First-principles data

compound, space group, case, theory, result
BaCaPt, "Pnma, no. 62", "wavelength: 633, thickness: 10", r2SCAN meta-GGA, smallest principal plasma frequency ħω_p 2.14 eV; transparency bandwidth above the lowest plasmon energy 0.00 eV; reflectance at 633 nm 62 %; −ε′/ε″ (633 nm) 0.68; perceptual lightness L* 80; a* (CIE 1976 L*a*b*) -7
BaAg5, "P6/mmm, no. 191", -, r2SCAN meta-GGA, smallest principal plasma frequency ħω_p 3.94 eV; flat-surface solar absorptance 27 %; −ε′/ε″ (250 nm) 0.00; reflectance at 250 nm 31 %; visible light transmittance of a film 10 nm thick 48 %; absolute reflectance anisotropy between polarizations at 250 nm 6 points
BeSbBr4, "P-42c, no. 112", -, r2SCAN+rVV10, smallest principal plasma frequency ħω_p 0.22 eV; flat-surface solar absorptance 66 %; −ε′/ε″ (633 nm) 0.00; reflectance at 633 nm 38 %
YThP2, "R-3m, no. 166", -, r2SCAN meta-GGA, smallest principal plasma frequency ħω_p 4.53 eV; flat-surface solar absorptance 57 %; −ε′/ε″ (633 nm) 0.00; reflectance at 633 nm 25 %; visible light transmittance of a film 10 nm thick 55 %; absolute reflectance anisotropy between polarizations at 633 nm 3 points
LiNiSn, "R-3m, no. 166", "wavelength: 633, thickness: 10", GGA-PBEsol, smallest principal plasma frequency ħω_p 2.52 eV; reflectance at 633 nm 63 %; −ε′/ε″ (633 nm) 0.57; perceptual lightness L* 81; a* (CIE 1976 L*a*b*) 0.00; b* component in CIE L*a*b* color space 9
LuRh2B2, "I4/mmm, no. 139", "wavelength: 633, thickness: 10", GGA-PBEsol, smallest principal plasma frequency ħω_p 4.91 eV; ratio of the second-largest to the largest principal plasma energy 0.69; reflectance at 633 nm 55 %; −ε′/ε″ (633 nm) 0.00; perceptual lightness L* 79; a* (CIE 1976 L*a*b*) -3
CaPdP, "P-6m2, no. 187", -, r2SCAN meta-GGA, smallest principal plasma frequency ħω_p 2.56 eV; flat-surface solar absorptance 47 %; −ε′/ε″ (800 nm) 1.41; reflectance at 800 nm 59 %; visible light transmittance of a film 10 nm thick 54 %; absolute reflectance anisotropy between polarizations at 800 nm 60 points
PdAuAl4, "I4_1/amd, no. 141", -, r2SCAN meta-GGA, smallest principal plasma frequency ħω_p 7.80 eV; flat-surface solar absorptance 21 %; −ε′/ε″ (633 nm) 4.75; reflectance at 633 nm 90 %; visible light transmittance of a film 10 nm thick 70 %
Nb13Pt3, "Fm-3, no. 202", "wavelength: 633, thickness: 10", r2SCAN meta-GGA, smallest principal plasma frequency ħω_p 2.55 eV; reflectance at 633 nm 69 %; −ε′/ε″ (633 nm) 0.30; perceptual lightness L* 86; a* (CIE 1976 L*a*b*) 0.00; b* component in CIE L*a*b* color space 2
LiPtSb, "F-43m, no. 216", "wavelength: 633, thickness: 10", GGA-PBEsol, smallest principal plasma frequency ħω_p 7.04 eV; ratio of the second-largest to the largest principal plasma energy 1; reflectance at 633 nm 84 %; −ε′/ε″ (633 nm) 2.98; perceptual lightness L* 86; a* (CIE 1976 L*a*b*) 0.00
ScRuB2, Pnma, "wavelength: 633, thickness: 10", r2SCAN meta-GGA, smallest principal plasma frequency ħω_p 1.97 eV; ratio of the second-largest to the largest principal plasma energy 0.98; reflectance at 633 nm 52 %; −ε′/ε″ (633 nm) 0.00; perceptual lightness L* 77; a* (CIE 1976 L*a*b*) 0.00
BaN2, C2/c, "wavelength: 633, thickness: 10", r2SCAN+rVV10, smallest principal plasma frequency ħω_p 1.84 eV; transparency bandwidth above the lowest plasmon energy 0.18 eV; reflectance at 633 nm 60 %; −ε′/ε″ (633 nm) 3.26; perceptual lightness L* 81; a* (CIE 1976 L*a*b*) -6
SrCd4Al, "Cmmm, no. 65", "wavelength: 532, thickness: 10", GGA-PBEsol, smallest principal plasma frequency ħω_p 4.98 eV; reflectance at 532 nm 73 %; −ε′/ε″ (532 nm) 0.97; perceptual lightness L* 88; a* (CIE 1976 L*a*b*) -1; b* component in CIE L*a*b* color space 0.00
Cs2Ag3BH4, "P3m1, no. 156", -, r2SCAN+rVV10, smallest principal plasma frequency ħω_p 0.20 eV; flat-surface solar absorptance 43 %; −ε′/ε″ (633 nm) 1.34; reflectance at 633 nm 61 %; visible light transmittance of a film 10 nm thick 89 %; absolute reflectance anisotropy between polarizations at 633 nm 68 points
LuYC2Br2, "Cm, no. 8", -, r2SCAN+rVV10, smallest principal plasma frequency ħω_p 0.37 eV; flat-surface solar absorptance 54 %; −ε′/ε″ (633 nm) 0.00; reflectance at 633 nm 35 %
Li3BaCd2, "P6/mmm, no. 191", "wavelength: 555, thickness: 10", GGA-PBEsol, smallest principal plasma frequency ħω_p 3.78 eV; ratio of the second-largest to the largest principal plasma energy 0.79; transparency bandwidth above the lowest plasmon energy 0.00 eV; reflectance at 555 nm 69 %; −ε′/ε″ (555 nm) 0.99; perceptual lightness L* 87
Na3Cu4Se4, "P2/m, no. 10", -, r2SCAN+rVV10, smallest principal plasma frequency ħω_p 0.40 eV; flat-surface solar absorptance 72 %; −ε′/ε″ (633 nm) 0.00; reflectance at 633 nm 21 %
NaCuS4, "P2/m, no. 10", -, r2SCAN meta-GGA, smallest principal plasma frequency ħω_p 3.32 eV; flat-surface solar absorptance 49 %; −ε′/ε″ (633 nm) 0.17; reflectance at 633 nm 35 %; visible light transmittance of a film 10 nm thick 88 %; absolute reflectance anisotropy between polarizations at 633 nm 71 points
Cs5Ag2Cl4, "P4/mmm, no. 123", -, r2SCAN meta-GGA, smallest principal plasma frequency ħω_p 0.01 eV; flat-surface solar absorptance 69 %; −ε′/ε″ (633 nm) 0.00; reflectance at 633 nm 19 %; visible light transmittance of a film 10 nm thick 92 %
3R-Ta2CS2, "R-3m, no. 166", -, r2SCAN meta-GGA, smallest principal plasma frequency ħω_p 1.57 eV; flat-surface solar absorptance 51 %; −ε′/ε″ (633 nm) 0.00; reflectance at 633 nm 22 %; visible light transmittance of a film 10 nm thick 59 %
MgHf2N3, "R3m, no. 160", "wavelength: 633, thickness: 10", GGA-PBEsol, smallest principal plasma frequency ħω_p 0.98 eV; transparency bandwidth above the lowest plasmon energy 0.00 eV; reflectance at 633 nm 29 %; −ε′/ε″ (633 nm) 0.00; perceptual lightness L* 64; a* (CIE 1976 L*a*b*) -7